Calculated properties

gas-phase electron-impact dissociative ionization ScCl$_2$ + e⁻ → Cl⁺ + ScCl + 2e⁻ | CCSD(T)//ωB97X-D3(BJ) (remark: not checked against measurements; a ground state's spin is unsure) | thermochemical threshold at 0 K: 17.72 eV
dissociative electron attachment to gas-phase MoHCl$_3$ yielding Cl⁻ and MoHCl$_2$ | r2SCAN-D4//ωB97X-D3(BJ) (remark: not checked against measurements) | thermochemical threshold at 0 K: 0.49 eV